First-principles data

formula  symmetry  case  functional  remark  result
GaAlS2Se  Cm  -0.5% biaxial strain in the (100) plane  r²SCAN  -  unit cell dimension a 12.44 Å; unit-cell edge length b 3.733 Å; unit cell dimension c 5.450 Å; crystallographic density D$_{x}$ 3.472 g/cc; average distance from each atom to its closest neighbor 2.261 Å; smallest first-neighbour distance of gallium 2.209 Å
HfLi2  P6/mmm  -  GGA-PBEsol  -  Debye temperature derived from elastic moduli 264.1 K
Ba2AgCuSb2  P-6m2  -  MS2  doubtful: it includes the strain energy of another functional's geometry  heat of formation -0.74 eV atom⁻¹
orthorhombic ZrMo$_{3}$B$_{4}$  Pmm2  -  WC  -  computed energy band gap 0.00 eV